First-principles data

With DFT (PBEsol), we obtain for the (11-20) surface of Cd3Zn2SeTe4 [R3m] (8.8 Å film) an electron affinity of 3.86 eV. With TASK, we obtain for chalcopyrite-ordered Ga2AsSb (110) (4.2 Å thick) an electron affinity of 3.26 eV. Calculations on ZrMgN2 (110) [I41/amd] (14.1 Å thick) with hybrid DFT (HSE06) yield an electron affinity of 2.56 eV. With DFT (LDA), we obtain for a freestanding sheet of PtSSe [P-3m1] (layer count 4) an electron affinity of 4.60 eV.